Computed values

GaN, B_Ga-V_Ga complex, charge 0, spin 3/2, about C1 symmetry, nucleus: Ga with 4 N at 1.92 to 1.99 Å, 3.62 Å from the atom with the most spin
functional: DD-PBE0 on HSE06 geometries
remark: the isotropic part lacks core polarization
Fermi contact term for ⁶⁹Ga: -32.9 MHz
b(⁶⁹Ga) (axial hf term, A∥ = a + 2b): 0.24 MHz

beta-Ga2O3 in C2/m, no. 12, Co_Ga, charge -1, spin 3/2, on the Ga site with 6 O at a mean 2.00 Å, about Cs symmetry, nucleus: Ga with 4 O at 1.81 to 1.87 Å, 3.34 Å from the atom with the most spin, mean of 2 alike
functional: DD-PBE0 on HSE06 geometries
remark: the isotropic part lacks core polarization
Fermi contact term for ⁶⁹Ga: 2.47 MHz
b(⁶⁹Ga) (axial hf term, A∥ = a + 2b): 0.38 MHz

InGaZnO4 in P2/m, no. 10, S_O, Ga and Zn ordered in rows, charge +1, spin 1/2, on the O site with 2 Ga and 2 Zn at a mean 2.03 Å, about Cs symmetry, nucleus: Ga with 3 O at 1.82 to 1.89 Å and 1 S at 2.25 Å, 2.25 Å from the atom with the most spin, mean of 2 alike
functional: r²SCAN on HSE06 geometries
remark: this charge is never the stable one; the isotropic part lacks core polarization; in a test radical the isotropic part was over 25% off the all-electron value
Fermi contact term for ⁶⁹Ga: -36.1 MHz
b(⁶⁹Ga) (axial hf term, A∥ = a + 2b): -1.48 MHz